Relaxed structures from a DFT study of the gas-phase ligand exchange Ta(CH3)3I2 + Al(CH3)3 → Ta(CH3)4I + Al(CH3)2I

They can include metastable forms and fragments. Learned potentials proposed many of the starting structures.

A free molecule (4 C, 12 H, 1 I and 1 Ta atoms, singlet), relaxed in ωB97X-D3(BJ):
18
pbc="F F F"
Ta 0.128 -0.177 -0.446
C -0.866 1.602 -1.132
H -0.122 2.421 -1.142
H -1.7 1.904 -0.481
H -1.236 1.48 -2.162
C -0.996 -1.972 -0.246
H -0.655 -2.533 0.643
H -0.89 -2.618 -1.133
H -2.066 -1.731 -0.11
C -0.494 0.503 1.525
H -0.071 1.488 1.786
H -1.594 0.584 1.571
H -0.173 -0.218 2.297
C 2.11 -0.091 0.385
H 2.125 -0.288 1.468
H 2.503 0.929 0.215
H 2.788 -0.796 -0.121
I 1.209 -0.488 -2.916

The products' complex (1 Al, 6 C, 18 H, 2 I and 1 Ta atoms, singlet), relaxed in ωB97X-D3(BJ):
28
pbc="F F F"
Ta -0.251 -0.547 -1.147
C -1.192 0.69 -2.651
H -2.07 1.212 -2.233
H -0.524 1.45 -3.089
H -1.54 0.029 -3.461
C 0.665 -1.544 -2.833
H -0.076 -1.837 -3.592
H 1.41 -0.886 -3.308
H 1.183 -2.453 -2.484
C 1.842 -0.491 -0.57
H 2.03 -0.015 0.401
H 2.401 0.073 -1.337
H 2.246 -1.517 -0.529
I -0.58 -1.186 1.682
I -0.24 2.124 0.025
Al 0.021 1.239 2.482
C 1.884 1.332 3.038
H 2.184 2.383 3.199
H 2.027 0.801 3.996
H 2.587 0.897 2.311
C -1.48 1.912 3.52
H -1.381 2.995 3.713
H -2.44 1.752 3.004
H -1.54 1.41 4.501
C -1.595 -2.238 -1.146
H -1.901 -2.42 -2.189
H -1.172 -3.172 -0.741
H -2.499 -1.993 -0.562

The products' complex (1 Al, 6 C, 18 H, 2 I and 1 Ta atoms, singlet), relaxed in ωB97X-D3(BJ):
28
pbc="F F F"
Ta -0.58 1.239 -0.832
C 1.541 1.606 -0.64
H 1.543 2.71 -0.529
H 2.098 1.362 -1.557
H 2.071 1.171 0.215
C -1.59 3.081 -0.3
H -1.841 3.68 -1.188
H -2.524 2.873 0.248
H -0.958 3.698 0.361
C -2.103 -0.287 -0.953
H -2.099 -0.81 -1.921
H -3.018 0.338 -0.912
H -2.156 -1.035 -0.153
I -0.654 1.823 -3.41
I -0.665 0.949 1.942
Al 0.558 -1.212 0.973
C 0.627 -1.071 -1.059
H 1.717 -1.242 -1.127
H 0.112 -2.026 -1.263
H 0.421 -0.477 -1.966
C 2.35 -1.14 1.762
H 2.284 -1.271 2.856
H 2.916 -0.212 1.58
H 2.966 -1.974 1.379
C -0.591 -2.7 1.527
H -0.598 -2.784 2.627
H -1.641 -2.637 1.199
H -0.189 -3.654 1.139
